Computed values

Calculations on Pm-3m YPt3(100) on C2/m Al2O3(100) with r²SCAN+rVV10 yield a shortest distance across of 2.43 Å and an interface dipole of 1.48 eV.